First-principles data

We ran r²SCAN on TaTiC in R3m and found that its E<sub>form</sub> is -0.68 eV atom⁻¹.
When AlGaInSb<sub>3</sub> in Cc is calculated with GGA-PBEsol, the E<sub>form</sub> is -0.10 eV atom⁻¹.